Computed values

Calculations on KIn2Br3 [I4/mmm] with r²SCAN+rVV10 yield an In quadrupolar coupling constant C_Q (absolute value) of 18.7 MHz and a highest NQR transition frequency for In of 3.12 MHz. Calculations on C10H10V [#14] with r²SCAN+rVV10 shifted to the HSE06 gap yield a n(589 nm) at 4° from the a axis of 1.80, a refractive index along the b axis at 589 nm of 1.81 and a refractive index (589 nm, nearly ⊥ ab plane) of 1.81. With r2SCAN meta-GGA, we obtain for Ca2InSi2 [#127] an average Bader volume of Ca of 14.4 Å^3, an average Bader volume of In of 30.3 Å^3 and an average Bader volume of Si of 28.3 Å^3. With r²SCAN+rVV10 shifted to the HSE06 gap, we obtain for C16H13BrN2O3 [#9] a refractive index (589 nm, nearly ⊥ ab plane) of 1.94, a refractive index along the b axis at 589 nm of 2.12 and a n(589 nm) at 4° from the a axis of 2.14. Calculations on covellite CuS [P63/mmc] with r2SCAN meta-GGA yield a wavelength at the reflectance minimum of 660 nm and a R_min at the reflectivity dip of 11 %. Calculations on NbTe4 [#124] with r²SCAN+rVV10 yield an average Bader volume of Nb of 14.8 Å^3 and an average Bader volume of Te of 33.1 Å^3. Calculations on CaPSn [#129] with r²SCAN+rVV10 yield an E_f of -0.9 eV atom⁻¹. Calculations on MgCdO2 [Pmmn] with r2SCAN meta-GGA yield a C44 of 83.4 GPa, a C55 of 64.7 GPa and a C66 of 87.0 GPa. Calculations on As2AuBa2Rh [#187] with r²SCAN+rVV10 yield a logarithmic volume derivative of the magnetic moment of 0.47 and a bulk modulus (K) of 66.4 GPa. Calculations on Br4InKRb2 [#10] with r²SCAN+rVV10 yield an electron effective mass for density of states calculations of 0.69 m_e, a N_C (300 K) of 1.5e+19 per cm³, an energy separation to the next conduction band of 0.75 eV, an effective mass (holes) of 4.2 m_e, a hole density-of-states effective mass of 5.9 m_e and a N_v at 300 K of 3.6e+20 per cm³. With r2SCAN meta-GGA, we obtain for CsH5N2 [#62] an electron effective mass for density of states calculations of 0.42 m_e, a N_C (300 K) of 6.8e+18 per cm³, an energy separation to the next conduction band of 0.89 eV, an effective mass (holes) of 8.0 m_e, a hole density-of-states effective mass of 14 m_e and a N_v at 300 K of 1.3e+21 per cm³. Calculations on As4HfScZr2 [#10] with r2SCAN meta-GGA yield an interband part of Im ε(ω) at a photon energy of 0.5 eV of 38, an interband part of Im ε(ω) at a photon energy of 0.75 eV of 14, an interband part of Im ε(ω) at a photon energy of 1 eV of 9.9, an interband part of Im ε(ω) at a photon energy of 1.25 eV of 8.5, an interband part of Im ε(ω) at a photon energy of 1.5 eV of 7.8 and an interband part of Im ε(ω) at a photon energy of 2 eV of 9.0. With r2SCAN meta-GGA, we obtain for Cs2Mg3F8 [C2/m] an electric field gradient (EFG) V_zz at cesium nuclei of -18.6 ×10²¹ V/m², a (V_xx − V_yy)/V_zz at the Cs site of 0.29, a Cs quadrupolar coupling constant C_Q (absolute value) of 1.54 MHz and a highest NQR transition frequency for Cs of 0.327 MHz. With r²SCAN+rVV10, we obtain for C9H10ClNO3S [#2] a m*_h,b of 2.2 m_e and an effective hole mass along a direction tilted 6° from the c axis of 22 m_e. With r2SCAN meta-GGA, we obtain for Ga2HfPt4Y [#187] an interband part of Im ε(ω) at a photon energy of 3 eV of 12 and an interband part of Im ε(ω) at a photon energy of 5 eV of 8.1. With r2SCAN meta-GGA, we obtain for CuHf2Nb [#123] an unscreened plasma frequency of 5.28 eV, a root-mean-square Fermi velocity of 4.36 ×10⁵ m/s, a resistivity–mean free path product (ρλ) of 8.10 ×10⁻¹⁶ Ω m², a smallest principal plasma frequency of 4.31 eV, a largest principal plasma frequency of 5.71 eV and a resistivity–mean free path product along the best axis of 6.97 ×10⁻¹⁶ Ω m². Calculations on GaPd8Sb2 [#12] with r2SCAN meta-GGA yield an unscreened plasma frequency of 4.47 eV, a root-mean-square Fermi velocity of 5.96 ×10⁵ m/s, a resistivity–mean free path product (ρλ) of 15.5 ×10⁻¹⁶ Ω m², a smallest principal plasma frequency of 3.64 eV, a largest principal plasma frequency of 5.12 eV and a resistivity–mean free path product along the best axis of 13.0 ×10⁻¹⁶ Ω m². With r²SCAN+rVV10, we obtain for C8H2O4Br4 [C2/m] a n(C 2p) per atom summed over filled states of 2.3, a barycentre of the filled part of the C 2p band referenced to the valence band edge E_v of -5.39 eV, a n(H 1s) per atom summed over filled states of 0.4, a barycentre of the filled part of the H 1s band referenced to the valence band edge E_v of -8.74 eV, a n(O 2p) per atom summed over filled states of 4.6 and a barycentre of the filled part of the O 2p band referenced to the valence band edge E_v of -4.56 eV. With r2SCAN meta-GGA, we obtain for Ga4O8PbSr [#44] a ΔE_hull of 29 meV per atom, a crystal binding energy relative to isolated atoms of 4.89 eV atom⁻¹, a crystallographic density D_x of 5.79 g cm⁻³ and a formation energy E_f calculated with spin–orbit coupling (SOC) of -2.102 eV atom⁻¹. Calculations on C4H16Ga2MnN4S4 [#15] with r²SCAN+rVV10 yield an average Bader volume of N of 13.1 Å^3, an average Bader volume of H of 5.0 Å^3, an average Bader volume of Mn of 11.3 Å^3, an average Bader volume of Ga of 12.6 Å^3, an average Bader volume of C of 7.5 Å^3 and an average Bader volume of S of 31.7 Å^3. Calculations on La3Pd4Sn4 [#71] with r2SCAN meta-GGA yield a n(Sn 5s) per atom summed over filled states of 1.4, a centre of gravity of the occupied Sn 5s states with respect to the Fermi energy of -7.76 eV, a n(Sn 5p) per atom summed over filled states of 2.6 and a centre of gravity of the occupied Sn 5p states with respect to the Fermi energy of -3.05 eV. Calculations on AuMg6Sn2 [#71] with r2SCAN meta-GGA yield an average Bader volume of Mg of 8.2 Å^3, an average Bader volume of Au of 54.8 Å^3 and an average Bader volume of Sn of 58.2 Å^3. With r2SCAN meta-GGA, we obtain for PtSi [#194] an interband part of Im ε(ω) at a photon energy of 3 eV of 8.5 and an interband part of Im ε(ω) at a photon energy of 5 eV of 6.7. With r²SCAN+rVV10, we obtain for F12IrSbXe [#9] a n(Ir 5d) per atom summed over filled states of 6.1, a barycentre of the filled part of the Ir 5d band referenced to the valence band edge E_v of -4.60 eV, a n(Sb 5s) per atom summed over filled states of 0.6, a barycentre of the filled part of the Sb 5s band referenced to the valence band edge E_v of -8.77 eV, a n(Sb 5p) per atom summed over filled states of 0.8 and a barycentre of the filled part of the Sb 5p band referenced to the valence band edge E_v of -5.37 eV. With r2SCAN meta-GGA, we obtain for ZrCoAl5 [P4/mmm] an unscreened Drude ħω_p of 4.82 eV, a lowest unscreened intraband plasma energy over electric-field directions of 3.60 eV, a lowest plasmon energy of 16.69 eV, a total solar absorptance of an opaque surface of 47 %, a visible light transmission (VLT) through a 10 nm film of 28 % and a hyperbolic spectral bandwidth Δ(ħω) of 0.00 eV. With r2SCAN meta-GGA, we obtain for Au4SrZn2 [#139] an average Bader volume of Sr of 16.5 Å^3, an average Bader volume of Au of 22.5 Å^3 and an average Bader volume of Zn of 13.5 Å^3. Calculations on defect stannite Ga2Se4Zn with r2SCAN meta-GGA yield a m_h (∥ ab) of 0.55 m_e and a hole mass parallel to the c-axis of 0.82 m_e. With r²SCAN shifted to the HSE06 gap, we obtain for AsIrTe [#198] an α at 589 nm (direct transitions only) of 4.6 per μm and an ideal solar cell efficiency for a 0.5 μm thick absorber with direct absorption only of 15.1 %. Calculations on Li2Se4TlV [#121] with r²SCAN+rVV10 yield an average Bader charge of Li of 0.90 e, an average Bader charge of Tl of 0.60 e, an average Bader charge of V of 1.47 e and an average Bader charge of Se of -0.96 e. Calculations on V6NiGa [Pm-3] with r²SCAN + spin-orbit coupling yield an orbital moment per V atom (M ∥ a) of -0.007 Bohr magnetons and an orbital moment per Ni atom (M ∥ a) of 0.014 Bohr magnetons. Calculations on AlCaIrO6 [#163] with r2SCAN meta-GGA yield a mean atomic volume of 12 Å^3/atom. Calculations on AsCl2K5S4 [#38] with r²SCAN+rVV10 yield an As–S nearest-neighbor distance of 2.17 angstrom, a K–S nearest-neighbor distance of 3.08 angstrom and a K–Cl nearest-neighbor distance of 3.10 angstrom.